Computed values

## amorphous In-Ga-Zn oxide (In:Ga:Zn = 3:1:2), In atom (bonded to 5 O at 2.06 to 2.37 Å), defect-free, quenched sample 5
r2SCAN with semicore states results
remark: such values missed their lab check, which had only other elements; a learned potential made the glass
C_Q(¹¹⁵In): -187 MHz

## a-InGaZnO4 (low density, 5.53 g/cc), In atom (bonded to 5 O at 2.06 to 2.32 Å), defect-free, quenched sample 1
r2SCAN with semicore states results
remark: such values missed their lab check, which had only other elements; a learned potential made the glass
C_Q(¹¹⁵In): -333 MHz

## amorphous oxide with a metal composition of In:Ga:Zn = 1:1:2, In atom (bonded to 6 O; 2.24 Å from the defect) at an O vacancy (charge +2; the missing O was bonded to 3 In and 1 Zn; nearest metals In at 2.1 Å, In at 2.2 Å, Zn at 2.4 Å, In at 2.8 Å and Zn at 3.5 Å)
LAK on r2SCAN geometries results
remark: such values missed their lab check, which had only other elements; a learned potential made the glass; includes a lasting rearrangement of the glass
C_Q(¹¹⁵In): 257 MHz

## amorphous oxide with a metal composition of In:Ga:Zn = 2:2:1, In atom (bonded to 5 O; 3.78 Å from the defect) at interstitial H (charge -1; as a hydroxyl; nearest metals Zn at 2.5 Å, In at 2.7 Å, Zn at 2.7 Å, In at 3.0 Å and Ga at 3.1 Å)
LAK on r2SCAN geometries results
remark: such values missed their lab check, which had only other elements; a learned potential made the glass; metals trap two of the electrons, and in HSE06 such forms are almost never as stable as charge +1
C_Q(¹¹⁵In): 96 MHz

## amorphous oxide with a metal composition of In:Ga:Zn = 1:3:2, In atom (bonded to 5 O; 2.22 Å from the defect) at an O vacancy (charge +2; the missing O was bonded to 2 In and 2 Zn; nearest metals In at 2.0 Å, In at 2.2 Å, Zn at 2.7 Å, Zn at 3.2 Å and Zn at 3.7 Å)
r²SCAN results
remark: such values missed their lab check, which had only other elements; a learned potential made the glass
C_Q(¹¹⁵In): 346 MHz
electric field gradient asymmetry parameter: 0.24

## amorphous In-Ga mixed oxide with a molar In-to-Ga ratio of 1:2, In atom (bonded to 6 O; 2.59 Å from the defect) at interstitial H (charge +1; as a hydroxyl; nearest metals Ga at 2.5 Å, In at 2.6 Å, In at 2.6 Å, In at 2.9 Å and In at 2.9 Å)
LAK on r2SCAN geometries results
remark: such values missed their lab check, which had only other elements; a learned potential made the glass; includes a lasting rearrangement of the glass; the sign means little, as η is near 1
C_Q(¹¹⁵In): 205 MHz

## amorphous oxide with a metal composition of In:Ga:Zn = 4:1:1, In atom (neighbours O at 2.06, 2.12, 2.15, 2.17 and 2.23 Å; nearest metal In at 3.16 Å; 3.5 Å from the defect) at interstitial H (charge +1; as a hydroxyl; nearest metals In at 2.6 Å, In at 2.6 Å, In at 2.7 Å, In at 3.2 Å and In at 3.5 Å)
HSE06 on r2SCAN geometries results
remark: such values missed their lab check, which had only other elements; a learned potential made the glass; the structure isn't a minimum in HSE06
C_Q(¹¹⁵In): 326 MHz
electric field gradient asymmetry parameter: 0.39

## amorphous oxide with a metal composition of In:Ga:Zn = 2:1:1, In atom (bonded to 6 O; 3.22 Å from the defect) at interstitial H (charge +1; as a hydroxyl; nearest metals In at 2.7 Å, In at 2.7 Å, In at 2.8 Å, In at 3.2 Å and Ga at 3.4 Å)
r²SCAN results
remark: such values missed their lab check, which had only other elements; a learned potential made the glass; the sign means little, as η is near 1
C_Q(¹¹⁵In): -298 MHz
electric field gradient asymmetry parameter: 1

## In2O3 with an amorphous structure, In atom (with a share of the trapped electrons; neighbours O at 2.12, 2.17, 2.20 and 2.26 Å; nearest metal In at 3.04 Å; 4.05 Å from the defect) at interstitial H (charge -1; as a hydroxyl; nearest metals In at 2.6 Å, In at 2.7 Å, In at 2.8 Å, In at 2.9 Å and In at 2.9 Å)
LAK on r2SCAN geometries results
remark: such values missed their lab check, which had only other elements; a learned potential made the glass; it may ionize in a larger cell; metals trap two of the electrons, and in HSE06 such forms are almost never as stable as charge +1; includes a lasting rearrangement of the glass
C_Q(¹¹⁵In): 298 MHz
electric field gradient asymmetry parameter: 0.38

## amorphous oxide with a metal composition of In:Ga:Zn = 10:1:1, In atom (bonded to 5 O; to 6 O without the defect; 3.63 Å from the defect) at interstitial H (charge -1; as H on metal; nearest metals In at 1.7 Å, In at 2.2 Å, Zn at 2.3 Å, Zn at 3.4 Å and In at 3.5 Å)
r²SCAN results
remark: such values missed their lab check, which had only other elements; a learned potential made the glass; usually not the lowest form at this charge; includes a lasting rearrangement of the glass
C_Q(¹¹⁵In): 227 MHz
electric field gradient asymmetry parameter: 0.77

## amorphous oxide with a metal composition of In:Ga:Zn = 4:2:3, In atom (with a share of the trapped electrons; neighbours O at 2.13, 2.17 and 2.25 Å; nearest metal In at 2.95 Å; 1.88 Å from the defect) at an O vacancy holding one H (charge -1; as H on metal; the missing O was bonded to 3 In and 1 Zn; nearest metals In at 1.9 Å, In at 2.2 Å, In at 2.2 Å, In at 2.4 Å and Zn at 2.9 Å)
r²SCAN results
remark: such values missed their lab check, which had only other elements; a learned potential made the glass; it may ionize in a larger cell; metals trap two of the electrons, and in HSE06 such forms are almost never as stable as charge +1
C_Q(¹¹⁵In): -220 MHz
electric field gradient asymmetry parameter: 0.63

## amorphous In-Ga mixed oxide with a molar In-to-Ga ratio of 3:1, In atom (bonded to 5 O; to 6 O without the defect; 2.45 Å from the defect) at an O vacancy (charge 0; the missing O was bonded to 3 In and 1 Ga; nearest metals Ga at 1.5 Å, In at 1.8 Å, In at 2.4 Å, In at 3.3 Å and Ga at 3.3 Å)
r²SCAN results
remark: such values missed their lab check, which had only other elements; a learned potential made the glass
C_Q(¹¹⁵In): 137 MHz
electric field gradient asymmetry parameter: 0.28

## amorphous In-Ga-Zn oxide (In:Ga:Zn = 3:1:1), In atom (neighbours O at 2.13, 2.14, 2.18, 2.22 and 2.29 Å; H at 1.91 Å; nearest metal Zn at 3.09 Å; 1.91 Å from the defect) at an O vacancy holding one H (charge +1; as H on metal; the missing O was bonded to 3 In; nearest metals In at 2.0 Å, In at 2.1 Å, In at 2.2 Å, In at 3.2 Å and Ga at 3.6 Å)
LAK on r2SCAN geometries results
remark: such values missed their lab check, which had only other elements; a learned potential made the glass
C_Q(¹¹⁵In): -172 MHz
electric field gradient asymmetry parameter: 0.44